Q: What does r²SCAN give for Si (Fd-3m) with Mn on 1.56% of the Si sites (7.7×10²⁰ cm⁻³) (periodic array of neutral dopants, at the undoped r2SCAN lattice, a competing form, site symmetry -43m) (remark: not checked against measurements)?
A: The energy referenced to the most stable defect geometry with local symmetry -43m is 1.25 eV, the ⟨d$_{NN}$⟩ around Mn is 2.290 angstrom and the distance of Mn from the ideal lattice position is 0.00 angstrom.